{"compound": "Ru-Rh-Pt compound Ru3Rh2Pt", "space_group": "P3m1, trigonal", "method": "DFT (r2SCAN)", "density of states within about 0.2 eV of the Fermi energy [states/eV per atom]": 1.093, "direction-averaged Drude plasma frequency [eV]": 7.458, "ħω_p,ab [eV]": 8.227, "ħω_p,c [eV]": 5.611, "orientation-averaged ρλ product [10⁻¹⁶ Ω m²]": 4.951, "basal-plane ρλ [10⁻¹⁶ Ω m²]": 4.013}
{"compound": "ordered Cd0.2Hg0.8S0.2Se0.2Te0.6", "space_group": "Cm, monoclinic", "method": "DFT-PBEsol", "bulk modulus B [GPa]": 46}
{"compound": "Pt-Cu compound Pt5Cu4", "space_group": "I4/mmm, tetragonal", "method": "MACE-MPA-0 (machine-learned potential)", "formation energy per atom [eV atom⁻¹]": -0.11}
{"compound": "scandium tin telluride Sc2SnTe4", "space_group": "Cmmm, orthorhombic", "method": "PET-OMat-S (machine-learned potential)", "lowest optical-branch frequency at the BZ center (negative for an imaginary mode) [1/cm]": 51.74}
{"compound": "LuRhH6", "space_group": "R-3m", "method": "DFT-PBEsol", "harmonic mean of the directional hole effective masses [m0]": 0.197, "isotropic shear modulus μ (Hill approximation) [GPa]": 50.48, "Young's modulus (Voigt–Reuss–Hill average) [GPa]": 127.5, "elastic stiffness constant C11 [GPa]": 179.9, "elastic stiffness constant C12 [GPa]": 49.59}
{"compound": "zirconium diselenide", "space_group": "Pbca, orthorhombic", "method": "hybrid DFT (HSE06)", "calculated band gap [eV]": 1.35, "lab value": "ZrSe2 (P-3m1): optical gap = 1.2 eV (nominal composition, actually Se-deficient, optical measurements)"}
{"compound": "ordered Sn0.5Ge2.5C", "space_group": "R3m, rhombohedral", "method": "DFT-PBEsol", "cell volume per atom [Å3/atom]": 18.6}
{"compound": "ordered SrTe0.25Se0.75", "space_group": "R-3m, rhombohedral", "method": "DFT (r2SCAN)", "lattice constant a [angstrom]": 4.508, "lattice constant c [angstrom]": 44.29, "mass density [g/cc]": 4.569, "average nearest-neighbor distance ⟨dNN⟩ [angstrom]": 3.174}